DFT results

Q: What does PET-OMat-S (machine-learned potential) give for a neutral In vacancy (site 1 of 3) in In3GaP2Sb2 (Pm) (32-atom cell, from the pure elements)?
A: The formation energy E_f is 1.2 eV.

Q: What does BEEF-vdW give for polonium-site bromine in Ra2CuPoO6 (No. 225) (1-in-4 replacement) (remark: doubtful: it includes the strain energy of another functional's geometry)?
A: The substitutional energy is 4.2 eV.

Task: estimate the DFT (r2SCAN) result for CaPt2Ga2 (No. 139).
Answer: V/N 19 Å³ per atom

Q: What does optB88-vdW give for zirconium-site niobium in Zr2TiIr2In3 (No. 38) (1-in-6 replacement)?
A: The average DOS within approximately ±0.4 eV of the Fermi level is 0.528 states/eV per atom.